{"formula": "amorphous Ga-Zn-O with Ga:Zn = 1:1", "case": "O atom (neighbours Zn at 1.92 Å (which has 4 O), Zn at 1.93 Å (5 O), Zn at 1.99 Å (4 O), Zn at 2.07 Å (4 O); 2.49 Å from the defect) at interstitial H (charge 0; as H on metal; nearest metals Zn at 1.7 Å, Zn at 2.4 Å, Ga at 2.6 Å, Zn at 2.9 Å and Ga at 3.0 Å)", "xc": "DFT (r2SCAN)", "remark": "a learned potential made the glass; this form is never the stable one in HSE06", "¹⁷O isotropic hyperfine coupling constant [MHz]": -44.0, "principal ¹⁷O HFCC (smallest in magnitude) [MHz]": -21.9, "principal ¹⁷O hyperfine coupling constant of intermediate magnitude [MHz]": -22.0, "largest-magnitude principal value of the ¹⁷O hyperfine tensor [MHz]": -87.9}
{"formula": "amorphous In-Ga-O with In:Ga = 1:5", "case": "O atom (neighbours Ga at 1.88 Å (which has 4 O), Ga at 1.90 Å (4 O), Ga at 2.01 Å (4 O); 2.87 Å from the defect) at an O vacancy (charge +1; the missing O was bonded to 3 Ga; nearest metals Ga at 1.7 Å, Ga at 1.9 Å, Ga at 2.2 Å, Ga at 3.4 Å and Ga at 3.5 Å)", "xc": "DFT (r2SCAN)", "remark": "not checked against measurements; a learned potential made the glass; this form is never the stable one in HSE06", "¹⁷O isotropic hyperfine coupling constant [MHz]": -94.0, "principal ¹⁷O HFCC (smallest in magnitude) [MHz]": -79.0, "principal ¹⁷O hyperfine coupling constant of intermediate magnitude [MHz]": -79.0, "largest-magnitude principal value of the ¹⁷O hyperfine tensor [MHz]": -125}
{"formula": "InGaZnO4 (amorphous, quench rate = 3 K/ps)", "case": "O atom (neighbours Ga at 1.81 Å (which has 3 O), Zn at 1.89 Å (4 O), In at 2.16 Å (6 O); 2.97 Å from the defect) at an O vacancy (charge +1; the missing O was bonded to 1 In, 1 Ga and 2 Zn; nearest metals Ga at 1.8 Å, Zn at 2.1 Å, Zn at 2.5 Å, In at 2.6 Å and Ga at 3.5 Å)", "xc": "HSE06 on r2SCAN geometries", "remark": "not checked against measurements; a learned potential made the glass; it may ionize in a larger cell; this form is never the stable one in HSE06", "¹⁷O isotropic hyperfine coupling constant [MHz]": -44.8, "principal ¹⁷O HFCC (smallest in magnitude) [MHz]": -35.6, "principal ¹⁷O hyperfine coupling constant of intermediate magnitude [MHz]": -36.2, "largest-magnitude principal value of the ¹⁷O hyperfine tensor [MHz]": -62.6}
{"formula": "amorphous InGaZnO_x (In/Ga/Zn molar ratio 1/3/2)", "case": "O atom (neighbours Ga at 1.95 Å (which has 4 O), Zn at 2.01 Å (4 O), Zn at 2.11 Å (4 O), In at 2.21 Å (6 O); 2.56 Å from the defect) at interstitial H (charge 0; as H on metal; nearest metals Zn at 1.6 Å, Ga at 2.5 Å, Zn at 2.8 Å, Ga at 3.0 Å and In at 3.2 Å)", "xc": "LAK on r2SCAN geometries", "remark": "a learned potential made the glass; the structure isn't a minimum in HSE06; this form is never the stable one in HSE06", "¹⁷O isotropic hyperfine coupling constant [MHz]": -61.0, "principal ¹⁷O HFCC (smallest in magnitude) [MHz]": -38.0, "principal ¹⁷O hyperfine coupling constant of intermediate magnitude [MHz]": -38.0, "largest-magnitude principal value of the ¹⁷O hyperfine tensor [MHz]": -108}
{"formula": "amorphous In-Ga-Zn oxide (In:Ga:Zn = 2:1:3)", "case": "O atom (neighbours Ga at 1.83 Å (which has 3 O), Zn at 2.00 Å (5 O), Ga at 2.10 Å (5 O), Zn at 2.15 Å (5 O); 3.43 Å from the defect) at an O vacancy (charge +1; the missing O was bonded to 1 In, 1 Ga and 1 Zn; nearest metals Ga at 2.0 Å, Zn at 2.2 Å, In at 2.3 Å, In at 2.9 Å and Zn at 3.2 Å)", "xc": "LAK on r2SCAN geometries", "remark": "not checked against measurements; a learned potential made the glass; this form is never the stable one in HSE06", "¹⁷O isotropic hyperfine coupling constant [MHz]": -21.4, "principal ¹⁷O HFCC (smallest in magnitude) [MHz]": -11.4, "principal ¹⁷O hyperfine coupling constant of intermediate magnitude [MHz]": -11.5, "largest-magnitude principal value of the ¹⁷O hyperfine tensor [MHz]": -41.2}
{"formula": "amorphous Ga-Zn-O with Ga:Zn = 5:1", "case": "O atom (neighbours Ga at 1.82 Å (which has 4 O), Ga at 1.88 Å (3 O), Zn at 2.18 Å (5 O); 2.97 Å from the defect) at an O vacancy holding one H (charge 0; as H on metal; the missing O was bonded to 3 Ga; nearest metals Ga at 1.5 Å, Ga at 1.8 Å, Ga at 2.1 Å, Ga at 3.2 Å and Ga at 3.7 Å)", "xc": "LAK on r2SCAN geometries", "remark": "not checked against measurements; a learned potential made the glass; this form is never the stable one in HSE06", "¹⁷O isotropic hyperfine coupling constant [MHz]": -65.0, "principal ¹⁷O HFCC (smallest in magnitude) [MHz]": -54.4, "principal ¹⁷O hyperfine coupling constant of intermediate magnitude [MHz]": -54.7, "largest-magnitude principal value of the ¹⁷O hyperfine tensor [MHz]": -86.1}
{"formula": "amorphous In-Ga-O with In:Ga = 1:2", "case": "O atom (neighbours Ga at 1.83 Å (which has 4 O), In at 2.09 Å (5 O), In at 2.23 Å (6 O); 2.51 Å from the defect) at an O vacancy holding two H (charge +1; as H2; the missing O was bonded to 4 Ga; nearest metals Ga at 1.9 Å, Ga at 2.2 Å, Ga at 2.3 Å, Ga at 2.3 Å and Ga at 3.3 Å)", "xc": "LAK on r2SCAN geometries", "remark": "not checked against measurements; a learned potential made the glass; this form is never the stable one in HSE06", "¹⁷O isotropic hyperfine coupling constant [MHz]": -61.2, "principal ¹⁷O HFCC (smallest in magnitude) [MHz]": -52.3, "principal ¹⁷O hyperfine coupling constant of intermediate magnitude [MHz]": -52.8, "largest-magnitude principal value of the ¹⁷O hyperfine tensor [MHz]": -78.5}
{"formula": "amorphous In-Ga-Zn oxide (In:Ga:Zn = 1:4:1)", "case": "O atom (neighbours Ga at 1.80 Å (which has 4 O), Ga at 1.83 Å (4 O), In at 2.32 Å (4 O); 2.3 Å from the defect) at an O vacancy (charge +1; the missing O was bonded to 1 In and 2 Ga; nearest metals In at 1.2 Å, Ga at 2.6 Å, Ga at 3.1 Å, Ga at 3.3 Å and Zn at 3.4 Å)", "xc": "DFT (r2SCAN)", "remark": "not checked against measurements; a learned potential made the glass; this form is never the stable one in HSE06", "¹⁷O isotropic hyperfine coupling constant [MHz]": -68.4, "principal ¹⁷O HFCC (smallest in magnitude) [MHz]": -58.4, "principal ¹⁷O hyperfine coupling constant of intermediate magnitude [MHz]": -58.5, "largest-magnitude principal value of the ¹⁷O hyperfine tensor [MHz]": -88.2}
{"formula": "amorphous InGaZnO_x (In/Ga/Zn molar ratio 1/1/2)", "case": "O atom (neighbours Ga at 1.87 Å (which has 4 O), Zn at 1.92 Å (3 O), Zn at 2.03 Å (4 O), In at 2.52 Å (6 O); 3.32 Å from the defect) at an O vacancy (charge +1; the missing O was bonded to 2 In and 2 Zn; nearest metals Zn at 1.7 Å, In at 2.3 Å, In at 2.8 Å, Zn at 3.1 Å and Ga at 3.1 Å)", "xc": "DFT (r2SCAN)", "remark": "not checked against measurements; a learned potential made the glass; it may ionize in a larger cell; this form is never the stable one in HSE06", "¹⁷O isotropic hyperfine coupling constant [MHz]": -95.0, "principal ¹⁷O HFCC (smallest in magnitude) [MHz]": -81.0, "principal ¹⁷O hyperfine coupling constant of intermediate magnitude [MHz]": -81.0, "largest-magnitude principal value of the ¹⁷O hyperfine tensor [MHz]": -122}
{"formula": "Ga2O3 in the amorphous phase", "case": "O atom (neighbours Ga at 1.91 Å (which has 5 O), Ga at 2.02 Å (6 O), Ga at 2.33 Å (5 O); H at 0.996 Å; 1.0 Å from the defect) at interstitial H (charge 0; as a hydroxyl; nearest metals Ga at 2.1 Å, Ga at 2.5 Å, Ga at 2.6 Å, Ga at 3.0 Å and Ga at 3.0 Å)", "xc": "DFT (r2SCAN)", "remark": "not checked against measurements; a learned potential made the glass; it may ionize in a larger cell; this form is never the stable one in HSE06", "¹⁷O isotropic hyperfine coupling constant [MHz]": -124, "principal ¹⁷O HFCC (smallest in magnitude) [MHz]": -112, "principal ¹⁷O hyperfine coupling constant of intermediate magnitude [MHz]": -112, "largest-magnitude principal value of the ¹⁷O hyperfine tensor [MHz]": -147}
{"formula": "amorphous Ga-Zn-O with Ga:Zn = 1:5", "case": "O atom (neighbours Zn at 1.96 Å (which has 4 O), Zn at 1.97 Å (4 O), Zn at 2.03 Å (3 O), Zn at 2.07 Å (4 O); 5.45 Å from the defect) at an O vacancy holding one H (charge 0; as H on metal; the missing O was bonded to 1 Ga and 2 Zn; nearest metals Ga at 1.6 Å, Zn at 2.1 Å, Zn at 2.9 Å, Zn at 3.1 Å and Zn at 3.5 Å)", "xc": "HSE06 on r2SCAN geometries", "remark": "not checked against measurements; a learned potential made the glass; this form is never the stable one in HSE06", "¹⁷O isotropic hyperfine coupling constant [MHz]": -51.4, "principal ¹⁷O HFCC (smallest in magnitude) [MHz]": -43.0, "principal ¹⁷O hyperfine coupling constant of intermediate magnitude [MHz]": -43.4, "largest-magnitude principal value of the ¹⁷O hyperfine tensor [MHz]": -67.8}
{"formula": "amorphous InGaZnO_x (In/Ga/Zn molar ratio 10/1/1)", "case": "O atom (neighbours In at 2.11 Å (which has 4 O), In at 2.14 Å (6 O), In at 2.20 Å (5 O), In at 2.21 Å (6 O); 2.64 Å from the defect) at an O vacancy (charge +1; the missing O was bonded to 4 In; nearest metals In at 2.2 Å, In at 2.2 Å, In at 2.3 Å, In at 2.3 Å and In at 3.4 Å)", "xc": "DFT (r2SCAN)", "remark": "not checked against measurements; a learned potential made the glass; it may ionize in a larger cell; this form is never the stable one in HSE06", "¹⁷O isotropic hyperfine coupling constant [MHz]": -62.3, "principal ¹⁷O HFCC (smallest in magnitude) [MHz]": -54.6, "principal ¹⁷O hyperfine coupling constant of intermediate magnitude [MHz]": -54.9, "largest-magnitude principal value of the ¹⁷O hyperfine tensor [MHz]": -77.3}
{"formula": "amorphous InGaZnO_x (In/Ga/Zn molar ratio 1/3/6)", "case": "O atom (neighbours Ga at 1.82 Å (which has 3 O), Zn at 1.97 Å (5 O), In at 2.04 Å (5 O); 3.41 Å from the defect) at an O vacancy holding one H (charge 0; as H on metal; the missing O was bonded to 1 In, 2 Ga and 1 Zn; nearest metals Ga at 1.7 Å, Ga at 1.9 Å, Zn at 1.9 Å, In at 2.6 Å and Ga at 3.2 Å)", "xc": "LAK on r2SCAN geometries", "remark": "not checked against measurements; a learned potential made the glass; this form is never the stable one in HSE06", "¹⁷O isotropic hyperfine coupling constant [MHz]": -29.4, "principal ¹⁷O HFCC (smallest in magnitude) [MHz]": -18.0, "principal ¹⁷O hyperfine coupling constant of intermediate magnitude [MHz]": -18.2, "largest-magnitude principal value of the ¹⁷O hyperfine tensor [MHz]": -52.2}
{"formula": "amorphous In-Ga-Zn oxide (In:Ga:Zn = 3:1:2)", "case": "O atom (neighbours Zn at 1.84 Å (which has 3 O), Ga at 1.86 Å (3 O), Zn at 2.13 Å (4 O); 2.45 Å from the defect) at an O vacancy (charge +1; the missing O was bonded to 1 In, 1 Ga and 2 Zn; nearest metals Ga at 1.9 Å, Zn at 2.0 Å, Zn at 2.4 Å, In at 2.6 Å and In at 3.4 Å)", "xc": "DFT (r2SCAN)", "remark": "not checked against measurements; a learned potential made the glass; this form is never the stable one in HSE06", "¹⁷O isotropic hyperfine coupling constant [MHz]": -48.4, "principal ¹⁷O HFCC (smallest in magnitude) [MHz]": -35.8, "principal ¹⁷O hyperfine coupling constant of intermediate magnitude [MHz]": -36.5, "largest-magnitude principal value of the ¹⁷O hyperfine tensor [MHz]": -72.8}
{"formula": "amorphous In-Zn-O with In:Zn = 2:1", "case": "O atom (neighbours Zn at 1.95 Å (which has 4 O), In at 2.10 Å (6 O), In at 2.14 Å (6 O); H at 2.27 Å; 2.27 Å from the defect) at interstitial H (charge 0; as H on metal; nearest metals Zn at 1.8 Å, Zn at 1.9 Å, Zn at 2.4 Å, In at 2.6 Å and In at 2.9 Å)", "xc": "LAK on r2SCAN geometries", "remark": "a learned potential made the glass; the structure isn't a minimum in HSE06; this form is never the stable one in HSE06", "¹⁷O isotropic hyperfine coupling constant [MHz]": -46.0, "principal ¹⁷O HFCC (smallest in magnitude) [MHz]": -16.0, "principal ¹⁷O hyperfine coupling constant of intermediate magnitude [MHz]": -16.0, "largest-magnitude principal value of the ¹⁷O hyperfine tensor [MHz]": -105}
{"formula": "amorphous InGaZnO_x (In/Ga/Zn molar ratio 4/2/3)", "case": "O atom (neighbours Ga at 1.83 Å (which has 3 O), Zn at 2.17 Å (4 O), In at 2.21 Å (5 O), In at 2.22 Å (6 O); 3.08 Å from the defect) at an O vacancy (charge +1; the missing O was bonded to 1 In, 1 Ga and 2 Zn; nearest metals Ga at 1.7 Å, Zn at 2.1 Å, Zn at 2.2 Å, In at 2.4 Å and Zn at 3.5 Å)", "xc": "HSE06 on r2SCAN geometries", "remark": "not checked against measurements; a learned potential made the glass; this form is never the stable one in HSE06", "¹⁷O isotropic hyperfine coupling constant [MHz]": -30.8, "principal ¹⁷O HFCC (smallest in magnitude) [MHz]": -19.4, "principal ¹⁷O hyperfine coupling constant of intermediate magnitude [MHz]": -19.8, "largest-magnitude principal value of the ¹⁷O hyperfine tensor [MHz]": -53.2}
{"formula": "amorphous In-Ga-Zn oxide (In:Ga:Zn = 2:1:1)", "case": "O atom (neighbours In at 2.11 Å (which has 4 O), In at 2.16 Å (5 O), In at 2.25 Å (6 O), In at 2.33 Å (6 O); 2.88 Å from the defect) at interstitial H (charge 0; as H on metal; nearest metals In at 1.9 Å, Ga at 2.5 Å, In at 3.0 Å, Zn at 3.2 Å and In at 3.3 Å)", "xc": "DFT (r2SCAN)", "remark": "a learned potential made the glass; the structure isn't a minimum in HSE06; this form is never the stable one in HSE06", "¹⁷O isotropic hyperfine coupling constant [MHz]": -8.0, "principal ¹⁷O HFCC (smallest in magnitude) [MHz]": 6.6, "principal ¹⁷O hyperfine coupling constant of intermediate magnitude [MHz]": 6.9, "largest-magnitude principal value of the ¹⁷O hyperfine tensor [MHz]": -37.5}
{"formula": "amorphous In-Ga-Zn oxide (In:Ga:Zn = 1:2:1)", "case": "O atom (neighbours Ga at 1.85 Å (which has 3 O), Ga at 1.91 Å (4 O), Ga at 2.04 Å (5 O); 2.05 Å from the defect) at an O vacancy holding one H (charge 0; as H on metal; the missing O was bonded to 2 Ga and 1 Zn; nearest metals Ga at 1.6 Å, Zn at 2.1 Å, Ga at 2.3 Å, Ga at 3.1 Å and Zn at 3.1 Å)", "xc": "DFT (r2SCAN)", "remark": "not checked against measurements; a learned potential made the glass; this form is never the stable one in HSE06", "¹⁷O isotropic hyperfine coupling constant [MHz]": -35.2, "principal ¹⁷O HFCC (smallest in magnitude) [MHz]": -26.3, "principal ¹⁷O hyperfine coupling constant of intermediate magnitude [MHz]": -26.8, "largest-magnitude principal value of the ¹⁷O hyperfine tensor [MHz]": -52.5}
{"formula": "amorphous InGaZnO_x (In/Ga/Zn molar ratio 5/1/3)", "case": "O atom (neighbours Zn at 1.92 Å (which has 4 O), Zn at 2.10 Å (4 O), In at 2.12 Å (5 O), In at 2.29 Å (4 O); 2.8 Å from the defect) at an O vacancy (charge +1; the missing O was bonded to 3 In and 1 Zn; nearest metals In at 1.9 Å, In at 2.1 Å, In at 2.7 Å, Zn at 2.7 Å and In at 3.6 Å)", "xc": "DFT (r2SCAN)", "remark": "not checked against measurements; a learned potential made the glass; it may ionize in a larger cell; this form is never the stable one in HSE06", "¹⁷O isotropic hyperfine coupling constant [MHz]": -49.8, "principal ¹⁷O HFCC (smallest in magnitude) [MHz]": -40.7, "principal ¹⁷O hyperfine coupling constant of intermediate magnitude [MHz]": -41.0, "largest-magnitude principal value of the ¹⁷O hyperfine tensor [MHz]": -67.8}
{"formula": "amorphous In-Zn-O with In:Zn = 1:5", "case": "O atom (neighbours Zn at 1.93 Å (which has 4 O), Zn at 2.01 Å (4 O), Zn at 2.10 Å (4 O), In at 2.19 Å (4 O); 3.07 Å from the defect) at an O vacancy (charge +1; the missing O was bonded to 3 In; nearest metals In at 1.9 Å, In at 2.2 Å, In at 2.9 Å, Zn at 3.1 Å and Zn at 3.2 Å)", "xc": "LAK on r2SCAN geometries", "remark": "not checked against measurements; a learned potential made the glass; it may ionize in a larger cell; this form is never the stable one in HSE06", "¹⁷O isotropic hyperfine coupling constant [MHz]": -91.0, "principal ¹⁷O HFCC (smallest in magnitude) [MHz]": -75.0, "principal ¹⁷O hyperfine coupling constant of intermediate magnitude [MHz]": -75.0, "largest-magnitude principal value of the ¹⁷O hyperfine tensor [MHz]": -121}
{"formula": "amorphous In-Zn-O with In:Zn = 1:3", "case": "O atom (neighbours Zn at 2.10 Å (which has 5 O), In at 2.14 Å (5 O), In at 2.17 Å (5 O), In at 2.19 Å (5 O); 3.12 Å from the defect) at an O vacancy (charge +1; the missing O was bonded to 2 In and 2 Zn; nearest metals In at 2.0 Å, Zn at 2.4 Å, In at 2.5 Å, Zn at 2.7 Å and Zn at 2.8 Å)", "xc": "LAK on r2SCAN geometries", "remark": "not checked against measurements; a learned potential made the glass; it may ionize in a larger cell; this form is never the stable one in HSE06", "¹⁷O isotropic hyperfine coupling constant [MHz]": -39.4, "principal ¹⁷O HFCC (smallest in magnitude) [MHz]": -30.8, "principal ¹⁷O hyperfine coupling constant of intermediate magnitude [MHz]": -30.9, "largest-magnitude principal value of the ¹⁷O hyperfine tensor [MHz]": -56.6}
{"formula": "amorphous InGaZnO_x (In/Ga/Zn molar ratio 1/1/4)", "case": "O atom (neighbours Ga at 1.81 Å (which has 3 O), Zn at 2.02 Å (5 O), In at 2.14 Å (5 O); 2.98 Å from the defect) at an O vacancy (charge +1; the missing O was bonded to 2 Ga and 1 Zn; nearest metals Ga at 1.6 Å, Zn at 1.8 Å, Ga at 2.0 Å, Ga at 3.3 Å and Ga at 3.4 Å)", "xc": "HSE06 on r2SCAN geometries", "remark": "not checked against measurements; a learned potential made the glass; it may ionize in a larger cell; this form is never the stable one in HSE06", "¹⁷O isotropic hyperfine coupling constant [MHz]": -34.0, "principal ¹⁷O HFCC (smallest in magnitude) [MHz]": -21.2, "principal ¹⁷O hyperfine coupling constant of intermediate magnitude [MHz]": -21.5, "largest-magnitude principal value of the ¹⁷O hyperfine tensor [MHz]": -59.4}
{"formula": "amorphous InGaZnO_x (In/Ga/Zn molar ratio 5/1/6)", "case": "O atom (neighbours Zn at 1.96 Å (which has 4 O), Zn at 1.99 Å (4 O), Zn at 2.04 Å (4 O), Zn at 2.07 Å (4 O); 2.34 Å from the defect) at interstitial H (charge 0; as H on metal; nearest metals Zn at 1.7 Å, Zn at 2.0 Å, Zn at 2.5 Å, In at 2.6 Å and Zn at 3.0 Å)", "xc": "HSE06 on r2SCAN geometries", "remark": "a learned potential made the glass; the structure isn't a minimum in HSE06; this form is never the stable one in HSE06", "¹⁷O isotropic hyperfine coupling constant [MHz]": -35.0, "principal ¹⁷O HFCC (smallest in magnitude) [MHz]": 0.0, "principal ¹⁷O hyperfine coupling constant of intermediate magnitude [MHz]": -1.0, "largest-magnitude principal value of the ¹⁷O hyperfine tensor [MHz]": -105}
{"formula": "amorphous Ga-Zn-O with Ga:Zn = 1:2", "case": "O atom (neighbours Ga at 1.79 Å (which has 3 O), Zn at 1.94 Å (4 O), Zn at 1.96 Å (4 O); 3.23 Å from the defect) at an O vacancy (charge +1; the missing O was bonded to 1 Ga and 2 Zn; nearest metals Zn at 1.7 Å, Ga at 1.9 Å, Zn at 2.5 Å, Zn at 3.4 Å and Zn at 3.4 Å)", "xc": "HSE06 on r2SCAN geometries", "remark": "not checked against measurements; a learned potential made the glass; this form is never the stable one in HSE06", "¹⁷O isotropic hyperfine coupling constant [MHz]": -20.3, "principal ¹⁷O HFCC (smallest in magnitude) [MHz]": -9.1, "principal ¹⁷O hyperfine coupling constant of intermediate magnitude [MHz]": -9.4, "largest-magnitude principal value of the ¹⁷O hyperfine tensor [MHz]": -42.5}